| formula | space group | case | theory | result |
|---|---|---|---|---|
| Li2NiSn | F-43m | - | r²SCAN+rVV10 | net magnetic moment μ 0.00 μ_B/atom |
| Sr15LaAcHf15O48 | P1 | - | r²SCAN0 | cell volume per atom 13.7 A^3/atom |
| nickel monoboride | Cmcm | (111) facet, slab: large | r2SCAN | meta-GGA (r2SCAN) adsorption energy for *H -0.40 eV; meta-GGA (r2SCAN) adsorption energy for *S -1.36 eV; r2SCAN adsorption energy of H relative to that of S 0.96 eV |
| Ca3Y2Te6 | C2/m | - | the study of doping limits (r²SCAN+rVV10, against HSE06's band edges) | p-type Fermi-level pinning energy above the valence-band maximum 0.70 eV; n-type doping limit below the conduction band minimum -0.25 eV; minimum of the electron and hole doping limits -0.25 eV |
| SrLa3Al4O12 | Im-3m | - | r2SCAN | shear modulus 113 GPa; Young's modulus 285 GPa |
| Ca2Pd3O5 | Cmmm | elements: metals | r2SCAN | lowest antisite pair formation energy 2.02 eV |
| Ir2Sn2Sb | P6_3/mmc | - | r2SCAN | net magnetic moment μ 0.00 μ_B/atom |
| Li2Ni3O6 | C2/m | - | HSE06 | computed E_g^dir 1.94 eV |
| AuCu3-type lanthanum tristannide | - | (111) facet | r2SCAN | surface energy σ 0.51 J/m^2 |
| Y4Mg3Si2 | Amm2 | (111) facet | r2SCAN | surface energy σ 0.92 J/m^2 |
| K2BeSnSe4 | I-42m | - | a learned potential, on slabs that it relaxed and DFT didn't | area-weighted surface energy of the Wulff shape (MLIP-relaxed slabs, no DFT relaxation) 0.39 J/m^2; area fraction of the dominant facet family in the Wulff shape (MLIP-relaxed slabs, no DFT relaxation) 51 %; equilibrium morphology flatness from MLFF-optimised slabs without DFT re-optimisation 1; elongation of the equilibrium crystal shape from slabs relaxed with a machine-learned potential rather than DFT 1.85; equilibrium morphology sphericity (slabs optimised by ML potential, not by DFT) 0.89 |
| Cu2BeSiS4 | I-42m | - | r2SCAN | bulk modulus K 94 GPa |
| V3WRe4OsAl | I4/mmm | (100) facet | r2SCAN | electron work function 4.94 eV |
| Ag2MgP2S6 | C2/c | - | r²SCAN+U, scaled to measurement | Mn²⁺ luminescence energy from r2SCAN+U 1.47 eV |
| Co12Zn3InN3 | R3m | - | r2SCAN | max. atomic moment 1.54 μB; spontaneous magnetization 0.88 T; modulus of the electron spin polarization P(E_F) 43 %; magnetic energy difference ΔE = E_other − E_FM (lowest-energy other order) 10 meV per magnetic atom |
| BaNi5Ga3 | P-6m2 | - | r2SCAN | E_form -0.31 eV per atom |